scheelite-type HfSiO4 [I41/a] by r2SCAN → ion-clamped dielectric constant (r²SCAN) 4.02; vs lab value: HfSiO4 (phase not stated): electronic permittivity = 3.8
Ti4Al [P2_1/m, #11] by r2SCAN → enthalpy of formation -0.21 eV/atom
Ti2GaC MAX phase by anisotropic Eliashberg theory in r²SCAN → superconducting transition temperature from anisotropic Eliashberg theory in r2SCAN, including any correction for spin-orbit coupling 0.0 K
Ga2Al4O9 [C2/m, #12] by r²SCANh → enthalpy of formation -2.92 eV/atom
Ti2Nb2C3 [C2/m, #12] by anisotropic Eliashberg theory in r²SCAN → superconducting transition temperature from anisotropic Eliashberg theory in r2SCAN, including any correction for spin-orbit coupling 0.1 K
In2SnSe [I-42d] by r²SCAN+rVV10 → Λ at κ_cum/κL = 0.5 (r2SCAN phonon BTE, 300 K) 88.5 nm, proportion of heat-carrying phonon scattering due to four-phonon interactions in an r2SCAN BTE calculation at 300 K 20.0 %, increase in lattice thermal conductivity on isotopic purification at 300 K (dispersion-corrected r2SCAN) 0.54 %
LaPtIn [P-62m, #189] by r²SCAN, with independent particles → imaginary part of the film's refractive index at 365 nm 2.33, index of refraction of the film at 365 nm 2.63
KCuZrS3 [Cmcm, #63] by a fit to the RPA's screening (on r²SCAN's bands) → range-separation parameter μ 1.26 Å⁻¹
FePO4·H2O [C2/c, #15] by r²SCAN+U → enthalpy of formation -1.85 eV/atom
InSe2 [C2/m, #12] by an independent-particle absorption spectrum (r²SCAN, shifted to HSE06's gap) → theoretical energy of the absorption threshold above the fundamental gap 0.82 eV, 589 nm birefringence 0.418, n at 589 nm 3.62
SrHf3N4 [P63/mmc] by r2SCAN → r.m.s. velocity on the Fermi surface 7.06 10⁵ m/s, unscreened plasma frequency along a 4.90 eV, ħω_p,b 4.90 eV, c-axis plasma energy ħω_p 3.98 eV
freieslebenite AgPbSbS3, gap: HSE06, wavelength: 589, thickness: 500 by an independent-particle absorption spectrum (r²SCAN+rVV10, shifted to HSE06's gap) → theoretical energy of the absorption threshold above the fundamental gap 0.30 eV, n at 589 nm 3.75, 589 nm birefringence 0.294
WS2 [P63/mmc] by full matrix elements in PBEsol, on HSE06's bands → full-matrix-element electron mobility 360 cm²/(V s), full-matrix-element hole mobility 1200 cm²/(V s)
Ti3ZnB4 [Pmmm, #47] by r2SCAN → mass density 5.17 g/cm³, energy relative to competing phases 14 meV/atom, cohesive energy of the solid 5.93 eV/atom, density of states at the Fermi level 0.18 per eV per atom
Y4Te7 [P-42m] by r2SCAN → mean atomic volume 30.4 A^3/atom
Tl2Cu2ZrTe4(010) surface [C222, #21] by r²SCAN+rVV10 (remark: may be polar) → E_surf 0.55 J m-2
MgOsF6 [R-3, #148] by HSE06 → theoretical Eg (direct) 2.28 eV
CuAu-I ordered In0.5Ga0.5As, temperature: 300, mass of: In, mass: 69.7 by Boltzmann equation in r²SCAN, with In's mass set to 69.7 → relative coherence contribution to the lattice thermal conductivity at 300 K (BTE, r2SCAN, one element's mass changed) 0.23 %, four-phonon scattering fraction for heat-carrying modes at 300 K from the Boltzmann transport equation with r2SCAN and an altered atomic mass for one element 12.2 %, mean free path Λ50 at which the normalized cumulative κ_lat reaches 0.5 (r²SCAN BTE, one element's mass modified, T = 300 K) 198.7 nm, r2SCAN phonon thermal conductivity in the a direction at 300 K from Boltzmann transport theory with one element's mass artificially altered 27.21 W/mK, κL along b at 300 K (r2SCAN, phonon BTE, modified mass for one element) 27.21 W/mK, κph ∥ c (300 K, phonon BTE, DFT-r2SCAN, modified mass for one element) 24.54 W/mK
Tb2PtGa4Si2 [I4/mmm] by phonons alone in r²SCAN, at 300 K → mean free path of conduction electrons at 300 K with the r2SCAN meta-GGA 5.1 nm
Cu2InAlSe2S2 [C2, #5] by r2SCAN → mean atomic volume 21.3 A^3/atom
Sr5Hg2 [C2/c, #15], wavelength: 555, thickness: 200 by PBEsol → lowest principal plasma energy 1.58 eV, ωp,mid/ωp,max (principal values) 0.92, spectral width of the transparent region above the lowest plasmon frequency 0.00 eV, reflectivity at 555 nm 63 %, −Re(ε)/Im(ε) at a wavelength of 555 nm 1.01, CIELAB L* 83
Ba2Si [Pnma], (001) surface by r2SCAN → E_surf 0.45 J m-2
VAu4(110) surface [I4/m, #87] by r2SCAN → work function Φ 4.88 eV
BaRu2Ge2(110) surface [Fddd, #70] by r2SCAN → E_surf 1.22 J m-2
Mn5Co6Ga(100) surface [Cmmm, #65] by r2SCAN → work function Φ 4.46 eV
NiMnO2(OH) [Cmc2_1, #36] by r²SCAN, for one domain at 0 K → magnitude of the longitudinal piezoelectric coefficient d33 along c 2.8 pC/N
Li3CuO2F2 [Cmmm, #65] by r²SCAN+U+rVV10 → magnetic moment per atom 0.00 μB/atom
ordered Mg0.75Zn0.25Se [Pmn2_1, #31] by r²SCAN+rVV10 → theoretical band gap Eg 2.97 eV
SrCe(PO4)2 [C2/m] by r²SCAN+rVV10 → mass density 4.11 g/cm³, energy relative to competing phases 65 meV/atom, cohesive energy of the solid 6.06 eV/atom
BaCu(AsO4)F [P2_12_12_1, #19], temperature: 300, mass of: As, mass: 31.0 by Boltzmann equation in r²SCAN+U, with As's mass set to 31 (remark: without scattering by spins) → average lattice thermal conductivity at 300 K (BTE, r2SCAN+U) with the atomic mass of one element changed 1.37 W/mK, lattice thermal conductivity along the most conductive direction at 300 K from the Boltzmann transport equation (r2SCAN+U, atomic mass of one element changed) 1.56 W/mK, smallest principal value of the lattice thermal conductivity tensor at 300 K from the Boltzmann transport equation with r²SCAN+U and a modified mass for one element 1.03 W/mK, lattice thermal conductivity anisotropy ratio κ_max/κ_min at 300 K (BTE, r2SCAN+U, one element's mass changed) 1.52, average isotopically pure lattice thermal conductivity at 300 K (BTE, r2SCAN+U, atomic mass of one element modified) 1.38 W/mK, r²SCAN+U phonon BTE thermal conductivity in the a direction at 300 K with a modified mass for one atomic species 1.03 W/mK
BiThTe(101) surface [P4/nmm, #129] by r²SCAN+rVV10 → work function Φ 4.06 eV
double perovskite La2NiTiO6, temperature: 300 by HSE06 (remark: without scattering by spins) → HSE06 BTE lattice thermal conductivity κL in the best-conducting direction at 300 K 4.35 W/mK, Tr(κL)/3 of the isotope-pure crystal at 300 K from the phonon Boltzmann equation with HSE06 4.08 W/mK, lattice thermal conductivity κa at 300 K (Boltzmann transport, HSE06 hybrid functional) 4.33 W/mK, HSE06-BTE κl ∥ b at 300 K 3.56 W/mK, HSE06 lattice thermal conductivity κ_lat in the c direction at 300 K from the phonon Boltzmann equation 4.35 W/mK